{"formula": "TaW", "sg": "Fd-3m", "xc": "linear response in r²SCAN", "λ_ep (r2SCAN)": 0.40}
{"formula": "GaZn3Sc4", "sg": "R-3m", "xc": "linear response in r²SCAN", "λ_ep (r2SCAN)": 0.25}
{"formula": "Zn4MgY", "sg": "P6/mmm", "xc": "linear response in r²SCAN", "λ_ep (r2SCAN)": 0.53}
{"formula": "Y4ThN5", "sg": "I4/m", "xc": "linear response in r²SCAN", "λ_ep (r2SCAN)": 0.27}
{"formula": "SnTa4C2", "sg": "Cmcm", "xc": "linear response in r²SCAN", "λ_ep (r2SCAN)": 0.65}
{"formula": "InZr3", "sg": "Pm-3m", "xc": "linear response in r²SCAN", "λ_ep (r2SCAN)": 0.43}
{"formula": "Ir2LaGe2", "sg": "P4/nmm", "xc": "linear response in r²SCAN", "λ_ep (r2SCAN)": 0.60}
{"formula": "Nb2HfC3", "sg": "P-3m1", "xc": "linear response in r²SCAN", "λ_ep (r2SCAN)": 0.68}